Q: What does PBE give for cubic NaLiBa2F6 (sodium lithium barium fluoride) (Fm-3m)?
A: The net magnetic moment μ is 0.00 μ_B/atom.

Task: estimate the r2SCAN result for orthorhombic TaVSi (tantalum vanadium silicide) (Pnma).
Answer: net magnetic moment μ 0.00 μ_B/atom

Q: What does PBE give for monoclinic BaIn2SnS6 (barium indium tin sulfide) (C2/m)?
A: The net magnetic moment μ is 0.00 μ_B/atom.

Q: What does r2SCAN give for trigonal BaBe2Sb2 (barium beryllium antimonide) (P-3m1)?
A: The net magnetic moment μ is 0.00 μ_B/atom.